Calculated properties

HgIn4As4Se [R3m]
functional: HSE
least vertical distance from the electrons' band to the next, near its edge, in HSE06, up to 5 eV: 1.15 eV

osmium germanide (Os2Ge3) [P-4c2]
functional: HSE
least vertical distance from the electrons' band to the next, near its edge, in HSE06, up to 5 eV: 0.13 eV

barium gold tin sulfide (BaAu2SnS4) [C2221]
functional: HSE
least vertical distance from the electrons' band to the next, near its edge, in HSE06, up to 5 eV: 0.65 eV

Mo2TeSe3 [P3m1]
functional: HSE
least vertical distance from the electrons' band to the next, near its edge, in HSE06, up to 5 eV: 0.46 eV
mean electron mass within the layers in HSE06: 0.508 mₑ

BaZnGeSe4 [Ama2]
functional: HSE
least vertical distance from the electrons' band to the next, near its edge, in HSE06, up to 5 eV: 0.80 eV

inverse perovskite Sr3GeO [Pnma]
functional: HSE
least vertical distance from the electrons' band to the next, near its edge, in HSE06, up to 5 eV: 0.01 eV
greater of the two carriers' density-of-states masses in HSE06: 0.377 mₑ

zinc gold tin sulfide (ZnAu2SnS4) [I-42m]
functional: HSE
least vertical distance from the electrons' band to the next, near its edge, in HSE06, up to 5 eV: 2.69 eV

CdGaSbTe [R3m], carriers: electrons
functional: HSE
least vertical distance from the electrons' band to the next, near its edge, in HSE06, up to 5 eV: 1.34 eV

GaAlSb2 [P-4m2]
functional: HSE
least vertical distance from the electrons' band to the next, near its edge, in HSE06, up to 5 eV: 0.52 eV

silver zinc indium telluride (AgZn2InTe4) [I-4], carriers: electrons
functional: HSE
least vertical distance from the electrons' band to the next, near its edge, in HSE06, up to 5 eV: 1.47 eV

SmZnAsO [P4/nmm]
functional: HSE
remark: without spin-orbit coupling
least vertical distance from the electrons' band to the next, near its edge, in HSE06, up to 5 eV: 0.00 eV

CdIn2S4 [Fd-3m]
functional: HSE
least vertical distance from the electrons' band to the next, near its edge, in HSE06, up to 5 eV: 0.54 eV

In3SbSe6 [C2/m]
functional: HSE
least vertical distance from the electrons' band to the next, near its edge, in HSE06, up to 5 eV: 0.02 eV

strontium indium tin sulfide (Sr2In2SnS7) [P21/m]
functional: HSE
least vertical distance from the electrons' band to the next, near its edge, in HSE06, up to 5 eV: 0.00 eV

chalcopyrite BeSnAs2, carriers: electrons
functional: HSE
least vertical distance from the electrons' band to the next, near its edge, in HSE06, up to 5 eV: 0.12 eV

copper zinc gallium sulfide (CuZn2GaS4) [I-42m]
functional: HSE
least vertical distance from the electrons' band to the next, near its edge, in HSE06, up to 5 eV: 0.91 eV

TmZnAsO [P4/nmm]
functional: HSE
remark: without spin-orbit coupling
least vertical distance from the electrons' band to the next, near its edge, in HSE06, up to 5 eV: 0.06 eV

PtSiSb [Pbca]
functional: HSE
least vertical distance from the electrons' band to the next, near its edge, in HSE06, up to 5 eV: 0.00 eV

barium bismuth indium selenide (Ba2BiInSe5) [Cmc21]
functional: HSE
least vertical distance from the electrons' band to the next, near its edge, in HSE06, up to 5 eV: 0.02 eV

zinc telluride (ZnTe) [F-43m]
functional: HSE
least vertical distance from the electrons' band to the next, near its edge, in HSE06, up to 5 eV: 2.89 eV

Al2GeSe [I-42d]
functional: HSE
least vertical distance from the electrons' band to the next, near its edge, in HSE06, up to 5 eV: 0.00 eV

InAsSe [Pnma]
functional: HSE
least vertical distance from the electrons' band to the next, near its edge, in HSE06, up to 5 eV: 0.00 eV

CdIn2GeP4 [I-42m]
functional: HSE
least vertical distance from the electrons' band to the next, near its edge, in HSE06, up to 5 eV: 0.56 eV

tin fluoride (SnF3) [Fm-3m]
functional: HSE
least vertical distance from the electrons' band to the next, near its edge, in HSE06, up to 5 eV: 2.61 eV